Simulation summary

crystal & system & method & remark & result \\
\hline
Rh(cod) adsorbed on Rh(100) & cod: 1,5-cyclooctadiene & rev-vdW-DF2 & - & net Bader charge on the adsorbate 0.23 e; work function change on adsorption (one adsorbate per 1.16 nm²) -1.00 eV; highest harmonic wavenumber of the adsorbate 3016 cm-1 \\
chd adsorbed on Ru(0001) precovered with 11.8 H per nm² & 1.02 nm² cell, chd: 1,3-cyclohexadiene & rev-vdW-DF2 & - & net Bader charge on the adsorbate -0.29 e; work function change on adsorption -0.83 eV; highest harmonic wavenumber of the adsorbate 3007 cm-1 \\
TiCl4 adsorbed on Al-terminated γ-TiAl(110) precovered with 8.8 H per nm² & 1.37 nm² of surface per periodic cell & rev-vdW-DF2 & - & net Bader charge on the adsorbate -1.75 e; work function change on adsorption 0.76 eV; highest harmonic wavenumber of the adsorbate 307 cm-1 \\
Mo(CO)* on tetragonal MoSi2(110) (Mo/Si termination) & - & rev-vdW-DF2 & some starts fell apart, so it may be short-lived & net Bader charge on the adsorbate -0.57 e; work function change on adsorption (one adsorbate per 1.25 nm²) 0.04 eV; highest harmonic wavenumber of the adsorbate 1573 cm-1 \\